Crystal  Space group  Theory  Remark  Average DOS within approximately ±0.2 eV of the Fermi level [states/eV per atom]
cubic ReMn2Ga  Fm-3m  r2SCAN+rVV10  doubtful: the average over energy may be far from the value at the Fermi level itself, and can even change the other way  0.515